First-principles data

the AsGa₄NP₂(010) surface (Cm) (film thickness 7.4 Å) was studied in r²SCAN+D4, where its EA equals 3.8 eV.